- corundum (alumina), aluminum vacancy next to a substitutional hafnium impurity at the aluminum site, charge -1, spin 1/2, about C1 symmetry, nucleus: O with 4 Al at 1.86 to 2.02 Å, 2.5 Å from the atom with the most spin: HSE06 hybrid DFT isotropic hyperfine parameter a for ¹⁷O -15.9 MHz, anisotropic ¹⁷O hyperfine coupling constant b (A∥ = a + 2b) -18.0 MHz, Voronoi atomic spin population ρ 0.101 electrons, integrated s spin density inside the atomic PAW sphere 0.003 electrons, PAW-sphere p spin population of the atom 0.090 electrons
- ferroelectric orthorhombic hafnium oxide, substitutional zirconium impurity at the hafnium site next to a substitutional silicon impurity at the hafnium site, charge +1, spin 1/2, about C1 symmetry, nucleus: O with 1 Zr at 2.00 Å and 2 Hf at 2.13 to 2.22 Å, 2.84 Å from the atom with the most spin: HSE06 hybrid DFT (remark: the electron may be partly the host's own) isotropic hyperfine parameter a for ¹⁷O -4.93 MHz, anisotropic ¹⁷O hyperfine coupling constant b (A∥ = a + 2b) -4.30 MHz, quadrupolar coupling constant χ of oxygen-17 1.68 MHz, electric field gradient asymmetry parameter 0.48, Voronoi atomic spin population ρ 0.023 electrons, integrated s spin density inside the atomic PAW sphere 0.001 electrons
- HfZrO4 in Pc, C on O's site next to Ti on Hf's site, polar orthorhombic phase, Hf and Zr in alternate (001) planes, charge +1, spin 1/2, on the O site with 2 Hf and 1 Zr at a mean 2.11 Å, about C1 symmetry, nucleus: O with 2 Zr at 2.00 to 2.08 Å and 1 Ti at 2.33 Å, 2.64 Å from the atom with the most spin: DD-PBE0 on HSE06 geometries (remark: this charge is never the stable one) isotropic hyperfine parameter a for ¹⁷O -12.7 MHz, anisotropic ¹⁷O hyperfine coupling constant b (A∥ = a + 2b) -4.21 MHz, Voronoi atomic spin population ρ 0.029 electrons
- InGaZnO4 in P2/m, Sn on Ga's site next to Zn on Ga's site, Ga and Zn ordered in rows, charge +1, spin 1/2, about C1 symmetry, nucleus: O with 2 Ga at 1.90 to 2.15 Å and 2 Zn at 1.97 to 2.02 Å, 2.65 Å from the atom with the most spin: HSE06 hybrid DFT isotropic hyperfine parameter a for ¹⁷O -10.3 MHz, anisotropic ¹⁷O hyperfine coupling constant b (A∥ = a + 2b) -9.46 MHz, quadrupolar coupling constant χ of oxygen-17 -2.65 MHz, electric field gradient asymmetry parameter 0.75, Voronoi atomic spin population ρ 0.052 electrons, integrated s spin density inside the atomic PAW sphere 0.002 electrons
- rutile germanium dioxide in P42/mnm, oxygen vacancy next to a substitutional gallium impurity at the germanium site, charge 0, spin 1/2, about Cs symmetry, nucleus: O with 3 Ge at 1.87 to 1.93 Å, 1.93 Å from the atom with the most spin, mean of 2 alike: r2SCAN on HSE06 geometries (remark: this charge is never the stable one; in a test radical the isotropic part was over 25% off the all-electron value) isotropic hyperfine parameter a for ¹⁷O -72.5 MHz, anisotropic ¹⁷O hyperfine coupling constant b (A∥ = a + 2b) -8.01 MHz
- HfSiO4 (hafnium silicate) in I41/amd, substitutional titanium impurity at the hafnium site next to a substitutional phosphorus impurity at the silicon site, charge -2, spin 1/2, about C1 symmetry, nucleus: O with 1 Si at 1.62 Å, 1 Ti at 2.05 Å and 1 Hf at 2.21 Å, 2.05 Å from the atom with the most spin: r2SCAN on HSE06 geometries (remark: in a test radical the isotropic part was over 25% off the all-electron value) isotropic hyperfine parameter a for ¹⁷O 3.10 MHz, anisotropic ¹⁷O hyperfine coupling constant b (A∥ = a + 2b) -1.26 MHz
- MgO (magnesium oxide), substitutional lithium impurity at the magnesium site, charge 0, spin 1/2, about C4v symmetry, nucleus: O with 5 Mg at 2.06 to 2.09 Å and 1 Li at 2.15 Å, 3.0 Å from the atom with the most spin, mean of 4 alike: r2SCAN on HSE06 geometries (remark: HSE06, which gave the structure, may spread the hole too far; in a test radical the isotropic part was over 25% off the all-electron value) isotropic hyperfine parameter a for ¹⁷O -5.05 MHz, anisotropic ¹⁷O hyperfine coupling constant b (A∥ = a + 2b) -7.76 MHz
- cubic yttrium oxide, substitutional aluminum impurity at the yttrium site next to a substitutional aluminum impurity at the yttrium site, charge +1, spin 1/2, on the Y site with 6 O at a mean 2.28 Å and the Y site with 6 O at a mean 2.28 Å, about C1 symmetry, nucleus: O with 1 Al at 1.85 Å and 3 Y at 2.34 to 2.38 Å, 2.48 Å from the atom with the most spin: HSE06 hybrid DFT (remark: a lower, rearranged state exists) isotropic hyperfine parameter a for ¹⁷O -24.9 MHz, anisotropic ¹⁷O hyperfine coupling constant b (A∥ = a + 2b) -16.8 MHz, quadrupolar coupling constant χ of oxygen-17 -1.46 MHz, electric field gradient asymmetry parameter 0.31, Voronoi atomic spin population ρ 0.096 electrons, integrated s spin density inside the atomic PAW sphere 0.004 electrons